Simulation summary

* gaseous AsH2(hmds), name: (bis(trimethylsilyl)amino)arsine: ωB97X-D3(BJ) center–ligand internuclear distance R(As–H) 1.526 Å, As–N distance 1.848 Å, angle H-As-H 92 degrees, narrowest H–As–N angle 98 degrees, max. bond angle H-As-N 99 degrees